Calculated properties

LiCaUBr6 (space group No. 163) was studied in r2SCAN+U, where its ΔH_f equals -1.93 eV per atom.
AgMgGaF6 (space group No. 163) was studied in HSE, where its calculated smallest direct gap equals 4.56 eV and its calculated SOC-corrected band gap equals 4.47 eV.
Within r²SCAN, Hf2Ti4TaNb2 (space group No. 2) is found to have a shear modulus G of 45.0 GPa, an E of 121 GPa, a ν of 0.34, a density ρ of 8.99 g/cm³, a bulk modulus B of 130 GPa and a universal elastic anisotropy (A_U) of 1.2.
Within r²SCAN, AcScZn2Al2 (space group No. 164) is found to have a mean net atomic charge of Ac from Bader analysis of 1.44 e, a mean net atomic charge of Sc from Bader analysis of 1.44 e, a mean net atomic charge of Zn from Bader analysis of -1.48 e and a mean net atomic charge of Al from Bader analysis of 0.04 e.
Within r2SCAN+rVV10, C10H10O12Zn2 (space group No. 14) is found to have an O 2p orbital occupancy per atom of 4.9 and an occupied O 2p band center relative to the valence band maximum of -3.61 eV.
HgHfSe2 (space group No. 166) was studied in r2SCAN+rVV10, where its calculated direct band gap with SOC equals 0.60 eV.
CaPtAl9 (space group No. 194) was studied in r²SCAN, where its product of resistivity and electron mean free path along the least favourable axis equals 21.1 ×10⁻¹⁶ Ω m².
Co3Ir (space group Pmmn) was studied in r²SCAN, where its absorption cross section per unit volume of a small sphere in water from 400 to 700 nm equals 8.7 μm²/μm³ and its absorption cross section per unit volume of a small sphere in water from 700 to 1350 nm equals 3.2 μm²/μm³.
Within r2SCAN+rVV10, Tl3Mn2ZrTe6 (space group No. 12) is found to have a total magnetic moment per atom of 0.77 μB per atom.
Within r²SCAN, Ba3Ca7 (space group No. 12) is found to have a mean net atomic charge of Ba from Bader analysis of 0.45 e and a mean net atomic charge of Ca from Bader analysis of -0.19 e.
Within r²SCAN, YCu3Rh4O12 (space group No. 204) is found to have a B_0 of 239 GPa.
Within r²SCAN, TiAu4 (space group Immm) is found to have a Ti 3d orbital occupancy per atom of 2.9, a titanium 3d band centre (filled states only, Fermi level at zero) of -2.12 eV, an Au 5d orbital occupancy per atom of 9.7 and a gold 5d band centre (filled states only, Fermi level at zero) of -4.79 eV.
Y2IrPd3Ge4 (space group No. 99) was studied in r²SCAN, where its Fermi-level density of states equals 0.48 per eV per atom.
RbHgZnCl5 (space group C2/c) was studied in r2SCAN+rVV10, where its calculated smallest direct gap equals 2.57 eV and its calculated SOC-corrected band gap equals 2.46 eV.
Within r²SCAN, InNbF6 (space group No. 148) is found to have a single-crystal elastic constant C11 of 10.7 GPa, a single-crystal elastic constant C12 of 3.9 GPa, a single-crystal elastic constant C13 of 8.4 GPa, a single-crystal elastic constant C33 of 16.8 GPa, a single-crystal elastic constant C44 of 4.8 GPa and a single-crystal elastic constant C14 of -2.4 GPa.
Li4HfGeO6 (space group No. 5) was studied in r2SCAN shifted to the HSE06 gap, where its RI (λ = 589 nm, ⊥ ab plane) equals 1.82, its a-axis refractive index at 589 nm equals 1.88 and its refractive index along the b axis at 589 nm equals 1.88.